gaseous Cu(acac)(OH2), name: (acetylacetonato)(aqua)copper | ωB97M-V//ωB97X-D3(BJ) | Cu 4s share of the extra electron's orbital in the fragmented anion: 77 % | O 2p share of the extra electron's orbital in the fragmented anion: 4 % | share of the extra electron's orbital in the fragmented anion that lies outside the free atoms' occupied shells: 13 % | root-mean-square radius of the extra electron's orbital in the fragmented anion: 2.2 Å
monoclinic hafnium dioxide, hafnium-site tin next to the hydrogen interstitial, charge +1, atom: O with 1 H at 0.98 Å, 1 Sn at 2.17 Å and 2 Hf at 2.20 to 2.27 Å, 1.0 Å from the defect | r2SCAN ΔSCF (remark: such values missed their lab check) | core-level O 1s binding-energy shift (relative to the same site in the perfect crystal): 2.63 eV | core-level O 1s binding-energy shift (relative to the mean over O's sites in the perfect crystal): 2.39 eV | initial-state part of the O 1s shift (relative to the same site in the perfect crystal): 2.06 eV | final-state (screening) part of the O 1s shift (relative to the same site in the perfect crystal): 0.57 eV